Calculated properties

gaseous Sc(OH)(OiPr)2⁻, doublet, anion of: hydroxodiisopropoxoscandium by ωB97X-D3(BJ) -> q_Hirshfeld(Sc) 0.16 e, Hirshfeld (stockholder) charge of coordinated OH -0.36 e, Hirshfeld charge on each isopropoxo ligand -0.41 e, Hirshfeld spin population on the Sc atom 0.92, spin population (Hirshfeld) of the hydroxido ligand 0.02, Hirshfeld spin population on each isopropoxo ligand 0.03
gaseous Sc(allyl)3⁻, doublet, anion of: tris(allyl)scandium by ωB97X-D3(BJ) -> q_Hirshfeld(Sc) 0.30 e, least positive Hirshfeld charge on one allyl ligand -0.48 e, most positive Hirshfeld charge on one allyl ligand -0.39 e, Hirshfeld spin population on the Sc atom 0.48, lowest Hirshfeld spin population on one allyl ligand 0.08, highest Hirshfeld spin population on one allyl ligand 0.26
gaseous Sc(OAc)3⁺, doublet, rearranged, cation of: tris(acetato)scandium by ωB97X-D3(BJ) -> q_Hirshfeld(Sc) 0.80 e, Hirshfeld spin population on the Sc atom 0.00